Formula & Case & Method & Remark & Boron–fluorine bond length [Å] & Interatomic distance of the B-Co bond (adsorbate to substrate) [Å] & z − z(top heavy atom of the adsorbate-free surface) [Å] \\
\hline
(111)-oriented CoSi2 with a bare surface ending in the atomic planes Si, Co, Si & B atom (in BF2; bonded to 2 F, and to Co of the surface) of reacted BF3 (split into BF2 (on Co) and F (on Si)), coverage 0.91 per nm² & r2SCAN+rVV10 & other products may be lower & 1.34 & 2.05 & 1.6 \\